Simulation summary

crystal; space group; functional; ε_1 at 633 nm; dielectric loss factor ε″ at 633 nm wavelength
Tc6PdPt; P-6m2; DFT-r2SCAN; 13; 49
Ti10PtSb5; I422; DFT-r2SCAN; -0.84; 14